NpSr2Rb3S6 (C2/m, monoclinic); r²SCAN+rVV10; atomic volume: 29 Å³/atom
Ir2AuS4 (Fd-3m, cubic); r2SCAN meta-GGA; atomic volume: 18 Å³/atom
Zr3UN4 (P2/c, monoclinic); r2SCAN meta-GGA; atomic volume: 13 Å³/atom
CaCuGeO4·H2O (P21/c, monoclinic); r2SCAN meta-GGA; atomic volume: 11 Å³/atom